Simulation summary

Formula, Space group, System, Functional, Remark, Result
GaSc, Pnma, keeping the ScSi lattice, LDA, -, mean density of states in a window of roughly ±0.2 eV centred on E_F 0.799 states/eV per atom
AuNb, P4/mmm, "biaxial ε_∥ = +1%, (001) plane", r2SCAN, -, "mean density of states in a window of roughly ±0.2 eV centred on E_F 0.706 states/eV per atom; average electron speed at the Fermi level 5.788 10⁵ m/s; energy difference ΔE with respect to the unstrained lattice 2.036 meV per atom; average in-plane normal stress (+ tensile, − compressive) 2.193 GPa"
Ni8CuAg, P4/m, -, r2SCAN, -, mean density of states in a window of roughly ±0.2 eV centred on E_F 1.030 states/eV per atom; spin polarization near the Fermi level -66.28 %; highest spin moment of any atom 0.730 μB
Ni6CuGe, P-6m2, -, PBEsol, -, mean density of states in a window of roughly ±0.2 eV centred on E_F 1.250 states/eV per atom; spin polarization near the Fermi level -43.23 %; highest spin moment of any atom 0.266 μB
BiSnGa, I4mm, "biaxial ε_∥ = +0.5%, (100) plane", r2SCAN, -, "mean density of states in a window of roughly ±0.2 eV centred on E_F 0.485 states/eV per atom; average electron speed at the Fermi level 11.32 10⁵ m/s; energy difference ΔE with respect to the unstrained lattice 0.286 meV per atom; average in-plane normal stress (+ tensile, − compressive) 0.311 GPa"
Ni3CoSe4, P-43m, "biaxial ε_∥ = -1.5%, (110) plane", PBEsol, -, "mean density of states in a window of roughly ±0.2 eV centred on E_F 0.776 states/eV per atom; spin polarization near the Fermi level 29.13 %; highest spin moment of any atom 0.969 μB; μ_orb of the most magnetic element 0.036 μB; energy difference ΔE with respect to the unstrained lattice 1.999 meV per atom; average in-plane normal stress (+ tensile, − compressive) -1.166 GPa"
Os5Ir, Amm2, -, HSE06, -, mean density of states in a window of roughly ±0.2 eV centred on E_F 0.468 states/eV per atom
NiAs-type NbS, P63/mmc, -3% uniaxial strain along [1-100], LDA, -, mean density of states in a window of roughly ±0.2 eV centred on E_F 0.669 states/eV per atom; average electron speed at the Fermi level 5.158 10⁵ m/s
NiCoFe3Mn, Amm2, -, PBEsol, -, mean density of states in a window of roughly ±0.2 eV centred on E_F 1.484 states/eV per atom; spin polarization near the Fermi level -10.84 %; highest spin moment of any atom 2.362 μB
NbW2Mo4, C2/m, +1.6% uniaxial strain along [001], v2-sregTM, -, mean density of states in a window of roughly ±0.2 eV centred on E_F 0.493 states/eV per atom
Hg4Au, I4/m, -, HSE06, -, mean density of states in a window of roughly ±0.2 eV centred on E_F 0.263 states/eV per atom
ZrSn2S3Te3, P3m1, -, mTASK, -, mean density of states in a window of roughly ±0.2 eV centred on E_F 0.149 states/eV per atom
cubic Laves phase Co2Ta, -, -, PBEsol, -, mean density of states in a window of roughly ±0.2 eV centred on E_F 1.411 states/eV per atom; spin polarization near the Fermi level -16.46 %; arithmetic mean of the Voigt and Reuss shear moduli 137.8 GPa; modulus of elasticity (Hill average) 353.5 GPa; single-crystal elastic constant C11 425.2 GPa; single-crystal elastic constant C12 194.3 GPa
L12 Co3Ti, Pm-3m, -, TASK, doubtful, mean density of states in a window of roughly ±0.2 eV centred on E_F 0.787 states/eV per atom; average electron speed at the Fermi level 2.943 10⁵ m/s; spin polarization near the Fermi level -91.19 %; highest spin moment of any atom 1.292 μB
RuBiO3, Pm-3m, -, PBEsol, -, mean density of states in a window of roughly ±0.2 eV centred on E_F 0.739 states/eV per atom; spin polarization near the Fermi level -36.91 %; highest spin moment of any atom 0.639 μB
TaRh3Co3Al, Amm2, -, r2SCAN, -, mean density of states in a window of roughly ±0.2 eV centred on E_F 0.804 states/eV per atom
Zr2YN3, I4/mmm, -, LAK, -, mean density of states in a window of roughly ±0.2 eV centred on E_F 0.267 states/eV per atom
AuRbF4, P4/mmm, under 5 GPa, LDA, -, mean density of states in a window of roughly ±0.2 eV centred on E_F 0.153 states/eV per atom
AlCd4Hf5, P4/mmm, "(001) in-plane biaxial strain of +1.5%, no out-of-plane cell relaxation", PBEsol, -, "mean density of states in a window of roughly ±0.2 eV centred on E_F 0.907 states/eV per atom; energy difference ΔE with respect to the unstrained lattice 6.115 meV per atom; average in-plane normal stress (+ tensile, − compressive) 3.172 GPa"
ScPt2Sn, Cmcm, -, mBEEF, doubtful, mean density of states in a window of roughly ±0.2 eV centred on E_F 0.373 states/eV per atom
TaZrSe2, P63/mmc, -, BEEF-vdW, -, mean density of states in a window of roughly ±0.2 eV centred on E_F 1.038 states/eV per atom
RuSrBa2S6, R-3, -, PBEsol, -, mean density of states in a window of roughly ±0.2 eV centred on E_F 0.971 states/eV per atom; spin polarization near the Fermi level 10.47 %; highest spin moment of any atom 1.213 μB
YO, Fm-3m, -, AM05, -, mean density of states in a window of roughly ±0.2 eV centred on E_F 0.397 states/eV per atom; average electron speed at the Fermi level 8.643 10⁵ m/s
Sn3Y2, Cmcm, -, r2SCAN+SOC, -, mean density of states in a window of roughly ±0.2 eV centred on E_F 0.495 states/eV per atom
1T-TiSeS, -, -, r2SCAN+rVV10+SOC, -, mean density of states in a window of roughly ±0.2 eV centred on E_F 0.179 states/eV per atom
MoZr3C4, I4/mmm, -, PBEsol, -, mean density of states in a window of roughly ±0.2 eV centred on E_F 0.357 states/eV per atom; arithmetic mean of the Voigt and Reuss shear moduli 185.7 GPa; modulus of elasticity (Hill average) 450.9 GPa; single-crystal elastic constant C11 566.8 GPa; single-crystal elastic constant C12 114.0 GPa; single-crystal elastic constant C13 110.1 GPa
AlGa4Co5, P4/mmm, +1.5% axial strain along [110] at fixed cross-section, PBEsol, "doubtful: the average over energy may be far from the value at the Fermi level itself, and can even change the other way", mean density of states in a window of roughly ±0.2 eV centred on E_F 0.633 states/eV per atom
Ti2MoN3, Immm, -, LAK, -, mean density of states in a window of roughly ±0.2 eV centred on E_F 0.406 states/eV per atom
CoRu3Hf4, Pmmm, -, r2SCAN, -, mean density of states in a window of roughly ±0.2 eV centred on E_F 0.362 states/eV per atom; spin polarization near the Fermi level 44.53 %; highest spin moment of any atom 1.547 μB
Mn5Ni, Amm2, -, v2-sregTM, -, mean density of states in a window of roughly ±0.2 eV centred on E_F 1.310 states/eV per atom
W2Nb3Ni, Pmmm, on the lattice of W2Mo3Ni, WC, -, mean density of states in a window of roughly ±0.2 eV centred on E_F 0.868 states/eV per atom
Sb2S2Te, I4/mmm, -, PBEsol, -, mean density of states in a window of roughly ±0.2 eV centred on E_F 0.246 states/eV per atom